Calculated properties

DFT-PBEsol predicts that a neutral Rh-on-Zn antisite in RhPt2Zn4 in I4/mmm (28-atom cell) has a density of electronic states g(E) within roughly 0.4 eV on either side of the Fermi level of 0.380 states/eV per atom.